When a Zn atom (bonded to 4 O at 1.90 to 2.06 Å) in low-density amorphous InGaZnO4 (4.75 g/cm³) (quenched sample no. 4, free of defects) is calculated with HSE06 on r²SCAN geometries (remark: such values missed their lab check; a learned potential made the glass), the electric quadrupole interaction constant C_Q(⁶⁷Zn) is 35.9 MHz.